Simulation summary

crystal & symmetry & case & method & result \\
\hline
monoclinic NbAsSe$_5$ & P2$_1$/m, No. 11 & - & r2SCAN+D3(BJ) & computed band gap 0.00 eV \\
orthorhombic bismuth cobaltate(100) surface & Pnma, No. 62 & 10.9 Å film & LDA & electron affinity 5.04 eV \\
LiH$_2$N & - & neutral Li-site vacancy (V$_{Li}$) in a sheet, 48-atom cell & r²SCAN & computed widest gap near the Fermi level 3.451 eV; computed gap between filled and empty levels 0.000 eV \\
monoclinic ScTi$_5$N$_6$ & C2/m, No. 12 & C-on-N substitution (C$_{N}$) (site 2 of 2), 1 in 24 & r²SCAN & density of states within about 0.4 eV of the Fermi level 0.371 states/eV per atom \\